Simulation summary

We ran r2SCAN+D3(BJ) on Hf3SSe5 [R3, No. 146] (-1% biaxial strain in the (0001) plane) and found that its relative change in the (0001) interplanar spacing is 0.436 %.